First-principles data

compound & space group & system & functional & ionization potential (IP) [eV] \\
\hline
Rb2MgClBr3 & Immm & (100) surface, 7.5 Å film & PBEsol & 5.5 \\
MgV2O2F8 & - & nanosheet & LDA+U & 9.9 \\